Nb2Ge in I4/mmm
functional: r2SCAN
θ<sub>D</sub> from elastic constants: 421.3 K

trigonal Fr<sub>3</sub>HCl<sub>2</sub> in P-3m1
functional: HSEsol
θ<sub>D</sub> from elastic constants: 106.7 K

CaCd in Pnma
functional: r2SCAN
θ<sub>D</sub> from elastic constants: 194.7 K

cubic CePt in Pm-3m
functional: PET-OMat-S (machine-learned potential)
θ<sub>D</sub> from elastic constants: 114.5 K